DFT results

an isolated pair of neutral Ge and Br atoms, lowest electronic state found, head-on collision, by centre-of-mass energy by scalar-relativistic MP2 (remark: not checked against measurements) -> distance of closest approach (at 1 eV) 1.748 Å, distance of closest approach (at 3 eV) 1.679 Å, distance of closest approach (at 10 eV) 1.529 Å, distance of closest approach (at 30 eV) 1.322 Å, distance of closest approach (at 100 eV) 1.049 Å, distance of closest approach (at 300 eV) 0.815 Å
two-atom system of uncharged W and Hg in free space, lowest electronic state found, head-on collision, by centre-of-mass energy by scalar-relativistic PBE0 (remark: not checked against measurements; lacks spin-orbit coupling, which matters here) -> distance of closest approach (at 1 eV) 2.287 Å, distance of closest approach (at 3 eV) 2.105 Å, distance of closest approach (at 10 eV) 1.843 Å, distance of closest approach (at 30 eV) 1.567 Å, distance of closest approach (at 100 eV) 1.267 Å
two-atom system of uncharged Kr and Sn in free space, lowest electronic state found, head-on collision, by centre-of-mass energy by scalar-relativistic ωB97M-V (remark: not checked against measurements) -> distance of closest approach (at 1 eV) 2.436 Å, distance of closest approach (at 3 eV) 2.158 Å, distance of closest approach (at 10 eV) 1.830 Å, distance of closest approach (at 30 eV) 1.526 Å, distance of closest approach (at 100 eV) 1.196 Å, distance of closest approach (at 300 eV) 0.930 Å
two-atom system of uncharged Cl and Sb in free space, lowest electronic state found, head-on collision, by centre-of-mass energy by scalar-relativistic LDA (remark: not checked against measurements) -> distance of closest approach (at 1000 eV) 0.585 Å, distance of closest approach (at 3000 eV) 0.3939 Å
an isolated pair of neutral Br and Nb atoms, lowest electronic state found, head-on collision, by centre-of-mass energy by scalar-relativistic CCSD(T) (remark: not checked against measurements) -> distance of closest approach (at 30 eV) 1.418 Å, distance of closest approach (at 100 eV) 1.143 Å, distance of closest approach (at 300 eV) 0.881 Å, distance of closest approach (at 1000 eV) 0.630 Å, distance of closest approach (at 3000 eV) 0.4532 Å
two-atom system of uncharged Cr and Br in free space, lowest electronic state found, head-on collision, by centre-of-mass energy by scalar-relativistic PBE0 (remark: not checked against measurements) -> distance of closest approach (at 1000 eV) 0.555 Å, distance of closest approach (at 3000 eV) 0.387 Å
two-atom system of uncharged Y and Hg in free space, lowest electronic state found, head-on collision, by centre-of-mass energy by scalar-relativistic r²SCAN (remark: not checked against measurements) -> distance of closest approach (at 1 eV) 2.373 Å, distance of closest approach (at 3 eV) 2.137 Å, distance of closest approach (at 10 eV) 1.831 Å, distance of closest approach (at 30 eV) 1.535 Å, distance of closest approach (at 100 eV) 1.227 Å, distance of closest approach (at 300 eV) 0.974 Å
an isolated pair of neutral Mo and Cd atoms, lowest electronic state found, head-on collision, by centre-of-mass energy by scalar-relativistic MP2 (remark: not checked against measurements) -> distance of closest approach (at 1 eV) 2.275 Å, distance of closest approach (at 3 eV) 2.073 Å, distance of closest approach (at 10 eV) 1.791 Å, distance of closest approach (at 30 eV) 1.499 Å, distance of closest approach (at 100 eV) 1.184 Å, distance of closest approach (at 300 eV) 0.931 Å
two-atom system of uncharged Fe and Te in free space, lowest electronic state found, head-on collision, by centre-of-mass energy by scalar-relativistic CCSD(T) (remark: not checked against measurements; less sure, as one determinant describes the pair poorly) -> distance of closest approach (at 100 eV) 1.109 Å
two-atom system of uncharged V and Nb in free space, lowest electronic state found, head-on collision, by centre-of-mass energy by scalar-relativistic LDA (remark: not checked against measurements) -> distance of closest approach (at 1 eV) 1.460 Å, distance of closest approach (at 3 eV) 1.423 Å, distance of closest approach (at 10 eV) 1.333 Å, distance of closest approach (at 30 eV) 1.194 Å, distance of closest approach (at 100 eV) 0.991 Å, distance of closest approach (at 300 eV) 0.795 Å
two-atom system of uncharged Cl and Cs in free space, lowest electronic state found, head-on collision, by centre-of-mass energy by scalar-relativistic CCSD(T) (remark: not checked against measurements) -> distance of closest approach (at 1000 eV) 0.595 Å, distance of closest approach (at 3000 eV) 0.401 Å
an isolated pair of neutral F and Hf atoms, lowest electronic state found, head-on collision, by centre-of-mass energy by scalar-relativistic Hartree-Fock (remark: not checked against measurements; lacks spin-orbit coupling, which matters here) -> distance of closest approach (at 1 eV) 1.440 Å, distance of closest approach (at 3 eV) 1.395 Å, distance of closest approach (at 10 eV) 1.286 Å, distance of closest approach (at 30 eV) 1.119 Å, distance of closest approach (at 100 eV) 0.891 Å
two-atom system of uncharged K and Au in free space, lowest electronic state found, head-on collision, by centre-of-mass energy by scalar-relativistic ωB97M-V (remark: not checked against measurements) -> distance of closest approach (at 1000 eV) 0.627 Å, distance of closest approach (at 3000 eV) 0.4416 Å
two-atom system of uncharged N and Rb in free space, lowest electronic state found, head-on collision, by centre-of-mass energy by scalar-relativistic ωB97M-V (remark: not checked against measurements) -> distance of closest approach (at 1 eV) 1.816 Å, distance of closest approach (at 3 eV) 1.560 Å, distance of closest approach (at 10 eV) 1.290 Å, distance of closest approach (at 30 eV) 1.070 Å, distance of closest approach (at 100 eV) 0.839 Å, distance of closest approach (at 300 eV) 0.621 Å
an isolated pair of neutral S and Zn atoms, lowest electronic state found, head-on collision, by centre-of-mass energy by scalar-relativistic MP2 (remark: not checked against measurements) -> distance of closest approach (at 1 eV) 1.634 Å, distance of closest approach (at 3 eV) 1.545 Å, distance of closest approach (at 10 eV) 1.377 Å, distance of closest approach (at 30 eV) 1.163 Å, distance of closest approach (at 100 eV) 0.901 Å, distance of closest approach (at 300 eV) 0.693 Å
an isolated pair of neutral Mn and Zr atoms, lowest electronic state found, head-on collision, by centre-of-mass energy by scalar-relativistic ωB97M-V (remark: not checked against measurements) -> distance of closest approach (at 1000 eV) 0.586 Å, distance of closest approach (at 3000 eV) 0.4058 Å
free pair of neutral bromine atoms, lowest electronic state found, head-on collision, by centre-of-mass energy by scalar-relativistic PBE0 (remark: not checked against measurements) -> distance of closest approach (at 1 eV) 1.835 Å, distance of closest approach (at 3 eV) 1.752 Å, distance of closest approach (at 10 eV) 1.591 Å, distance of closest approach (at 30 eV) 1.380 Å, distance of closest approach (at 100 eV) 1.105 Å, distance of closest approach (at 300 eV) 0.844 Å
two-atom system of uncharged H and B in free space, lowest electronic state found, head-on collision, by centre-of-mass energy by scalar-relativistic PBE0 (remark: not checked against measurements) -> distance of closest approach (at 1000 eV) 0.0550 Å
an isolated pair of neutral Al and In atoms, lowest electronic state found, head-on collision, by centre-of-mass energy by scalar-relativistic LDA (remark: not checked against measurements) -> distance of closest approach (at 1000 eV) 0.530 Å, distance of closest approach (at 3000 eV) 0.3594 Å
an isolated pair of neutral Y and W atoms, lowest electronic state found, head-on collision, by centre-of-mass energy by scalar-relativistic PBE0 (remark: not checked against measurements; lacks spin-orbit coupling, which matters here) -> distance of closest approach (at 1 eV) 1.859 Å, distance of closest approach (at 3 eV) 1.772 Å, distance of closest approach (at 10 eV) 1.615 Å, distance of closest approach (at 30 eV) 1.418 Å, distance of closest approach (at 100 eV) 1.169 Å
two-atom system of uncharged P and Ar in free space, lowest electronic state found, head-on collision, by centre-of-mass energy by scalar-relativistic PBE0 (remark: not checked against measurements) -> distance of closest approach (at 1000 eV) 0.4335 Å, distance of closest approach (at 3000 eV) 0.2696 Å
two-atom system of uncharged Mg and Y in free space, lowest electronic state found, head-on collision, by centre-of-mass energy by scalar-relativistic CCSD(T) (remark: not checked against measurements; less sure, as one determinant describes the pair poorly) -> distance of closest approach (at 1 eV) 2.523 Å, distance of closest approach (at 3 eV) 2.120 Å, distance of closest approach (at 10 eV) 1.681 Å
two-atom system of uncharged Na and Zr in free space, lowest electronic state found, head-on collision, by centre-of-mass energy by scalar-relativistic PBE0 (remark: not checked against measurements) -> distance of closest approach (at 1000 eV) 0.4836 Å, distance of closest approach (at 3000 eV) 0.3155 Å
two-atom system of uncharged Kr and Pd in free space, lowest electronic state found, head-on collision, by centre-of-mass energy by scalar-relativistic MP2 (remark: not checked against measurements) -> distance of closest approach (at 1000 eV) 0.658 Å, distance of closest approach (at 3000 eV) 0.468 Å